As measured, bulk PdS (P42/m) has a band gap of 1.6 eV. We ran HISS on the (101) surface of PdS (P42/mmc) (12.1 Å film) and found that its theoretical smallest direct gap is 1.849 eV.

We ran vdW-DF on the (001) facet of pyroxene-type iron metagermanate (10.0 Å thick film) and found that its largest spin moment on one atom is 3.608 μB.

When ordered Zn0.2Cd0.8Se0.8S0.2 (I-4) is calculated with HSE06, the onset of strong absorption (10 per μm) is 3.422 eV, the reflectance at 589 nm is 20.23 %, the refractive index at 589 nm is 2.601, the extinction coefficient at 589 nm is 0.273, the refractive index at 193 nm is 2.645 and the extinction coefficient at 193 nm is 1.786.

When the (11-20) surface of KLuO2 (P63/mmc) (5.0 Å film) is calculated with PBEsol, the electron affinity is 1.46 eV.

When Cl at the O position (Cl_O) in LaOH (R-3m) (on 1 of 8 sublattice sites) is calculated with LDA, the net spin moment of the cell is 0.999 μB and the largest spin moment on one atom is 0.094 μB.

When a neutral Cd vacancy in CdO (I4/m) (24-atom cell) is calculated with optB86b-vdW, the net spin moment of the cell is 2 μB and the largest spin moment on one atom is 0.518 μB.

When Zn at the Pd position (Zn_Pd) (14-fold site) in Pd5AuIn3 (P63/mcm) (on 1 of 20 sublattice sites) is calculated with LDA (remark: doubtful: it includes the strain energy of another functional's geometry), the substitution energy is -0.03 eV.

We ran r2SCAN on Na2Li2ZrSO3 (Cm) (remark: doubtful: the cell and its end members may not have kept one structure) and found that its energy of mixing from Na2Li2ZrO4 and Na2Li2ZrS4 in the C2/m structure is 30.21 meV/atom.

We ran r2SCAN on the (11-20) facet of lanthanum fluorosulfide (P-6m2) (4.1 Å thick film) and found that its surface energy is 0.60 J/m².

We ran SevenNet-l3i5 (machine-learned potential) on γ-MoC (P-6m2) and found that its shear modulus (Hill average) is 154.6 GPa, its Young's modulus (Hill average) is 406.7 GPa, its elastic constant C11 is 538.8 GPa, its elastic constant C12 is 285.8 GPa, its elastic constant C13 is 219.3 GPa and its elastic constant C33 is 807.4 GPa.

We ran HSE06 on a neutral Se monovacancy (V_Se) (next to 2 Al and 1 Ga) in a sheet of GaAlSe3 (relative to the pure elements, supercell of 60 atoms) (remark: doubtful: it includes the strain energy of another functional's geometry) and found that its defect formation energy is 2.60 eV.

We ran HSE06 on a neutral Sr monovacancy (V_Sr) (8-fold site) in Sr2ZnIn2 (C2/m) (supercell size: 30 atoms) and found that its density of states within about 0.4 eV of the Fermi level is 0.549 states/eV per atom.

We ran r2SCAN on the (11-20) facet of CoCu3In6 (P3m1) (8.9 Å thick film) (remark: doubtful) and found that its density of states within about 0.2 eV of the Fermi level is 0.365 states/eV per atom.

When the (110) facet of Y3RhPd2InSn2 (Amm2) (7.1 Å thick film) is calculated with PBEsol, the density of states within about 0.2 eV of the Fermi level is 0.544 states/eV per atom.

When the (11-20) facet of CsSrBiBr6 (P312) (3.8 Å thick film) is calculated with r2SCAN, the surface energy is 0.19 J/m².

When Y2Co2Ga (Cmmm) is calculated with HSE06, the net moment is 0.39 μB per atom.

We ran HSE06 on the (001) facet of ScBiO4 (P2/c) (8.0 Å thick film) and found that its theoretical smallest direct gap is 2.188 eV.

We ran HLE17 on the (101) facet of HfNb2N (P4/nmm) (9.3 Å thick film) and found that its work function is 4.15 eV.

We ran SevenNet-0 (machine-learned potential) on CaZn3PS2Cl (Immm) and found that its energy of formation is -0.77 eV per atom.

We ran PET-OMat-S (machine-learned potential) on TiMoCo6 (Pmm2) and found that its volume is 11.6 Å³ per atom.

We ran PBEsol on a slab cut parallel to the (11-20) plane of BaSrCuGe (approximately 9 Å thick, indexed in the unit cell of the ordered structure) and found that its lattice constant a is 7.486 Å, its lattice constant b is 8.707 Å, its mean distance to the nearest neighbour is 2.752 Å and its height between the outermost atoms is 6.939 Å.

We ran PBEsol on Zr5NiPt2 (P-4m2) and found that its theoretical band gap is 0.00 eV.

We ran HSE06 on the (11-20) surface of YAlCO (P63mc) (5.1 Å film) and found that its electron affinity is 2.39 eV.

When LaIrAs2 (R-3m) is calculated with PBEsol, the elastic constant C44 is 77.69 GPa, the Poisson's ratio (Hill average) is 0.280, the longitudinal speed of sound in a polycrystal is 4.619 km/s, the transverse speed of sound in a polycrystal is 2.552 km/s and the elastic Debye temperature is 312.0 K.

When Ba3SrO3 (R3m) is calculated with N12 (remark: doubtful: the gap is so narrow that the bands may be inverted), the mean electron mass is 0.29 electron masses.

When Ag substituting for V in A15 V3Pd (Pm-3n) (1 in 24) is calculated with MACE-MPA-0 (machine-learned potential), the substitution energy is 1.23 eV.

We ran PBEsol on Cr at the Mo position (Cr_Mo) (site 1 of 3) in Ta2Mo3C2N3 (P3m1) (on 1 of 12 sublattice sites) and found that its substitution energy is 0.44 eV.

When Na at the Sr position (Na_Sr) in strontium orthostannate (Cmce) (on 1 of 8 sublattice sites) is calculated with r2SCAN, the lattice constant a is 5.728 Å, the lattice constant b is 12.56 Å, the lattice constant c is 5.774 Å, the mean distance from the doped site to its 8 nearest neighbours is 2.781 Å and the change in volume per atom is -0.146 %.

We ran PBEsol on GaBAl3N5 (Cm) and found that its mean electron mass is 0.38 electron masses.

When a neutral vanadium monovacancy (v_V) (site 2 of 2) in ordered VTa0.5Nb0.5O4 (Cmm2) (relative to the pure elements, supercell of 24 atoms) is calculated with r2SCAN, the defect formation energy is 5.06 eV.

When a neutral S monovacancy (V_S) (site 2 of 2) in Cd5ZnS2Te4 (Pm) (supercell size: 24 atoms) is calculated with PBEsol, the theoretical widest gap near the Fermi level is 0.787 eV and the theoretical gap between filled and empty levels is 0.787 eV.

We ran PBEsol on Ca4SiGeO8 (Cmmm) and found that its volume is 11.1 Å³ per atom.